First-principles data

| formula | case | functional | result |
|---|---|---|---|
| first transition state in the aqueous oxidation of the Si-Si bond of SiH2(SiH3)-SiH3 (a cluster model of silicon) by H2O2 | 6 further explicit waters, etchant at 1 mol/L, multistep oxidation; at this point: Si-O forms | ωB97M-V/SMD//B3LYP-D4 | Wiberg bond order between the central Si and the leaving Si 0.97; q_IAO(central Si) 0.17 e; IAO atomic charge on the departing Si atom 0.46 e |
| the intermediate in the aqueous oxidation of the Si-Si bond of Si(SiH3)(OH)2-SiH3 (a cluster model of silicon) by H2O2 | 4 further explicit waters, etchant at 1 mol/L, multistep oxidation; at this point: adduct | ωB97M-V/SMD//B3LYP-D4 | Wiberg bond order between the central Si and the leaving Si 0.88; q_IAO(central Si) 1.08 e; IAO atomic charge on the departing Si atom 0.29 e |
| the second transition state in the aqueous cleavage of the Si-Si bond of Si(SiH3)(OH)2-SiH3 (a cluster model of silicon) by OH⁻ | 2 further explicit waters, etchant at 1 mol/L, associative path; at this point: Si-Si breaks | ωB97M-V/SMD//B3LYP-D4 | Wiberg bond order between the central Si and the leaving Si 0.36; q_IAO(central Si) 1.41 e; IAO atomic charge on the departing Si atom -0.15 e |
| fourth intermediate in the aqueous oxidation of the Si-Si bond of SiF3-SiF3 (a cluster model of silicon) by peracetic acid | 3 further explicit waters, etchant at 1 mol/L, multistep oxidation; at this point: with the bond whole | ωB97M-V/SMD//B3LYP-D4 | Wiberg bond order between the central Si and the leaving Si 0.78; q_IAO(central Si) 1.56 e; IAO atomic charge on the departing Si atom 1.62 e |
| first transition state in the aqueous oxidation of the Si-Si bond of SiF2-Si on an edge of a ten-atom cage cut from silicon and capped with H, as on a (100) face (a cluster model of silicon) by peracetic acid with HF | 3 further explicit waters, etchant at 1 mol/L, its parts already together, multistep oxidation; at this point: Si-O forms and H transfer | ωB97M-V/SMD//B3LYP-D4 | Wiberg bond order between the central Si and the leaving Si 0.90; q_IAO(central Si) 1.19 e; IAO atomic charge on the departing Si atom -0.03 e; Wiberg index of the developing Si···O bond 0.28 |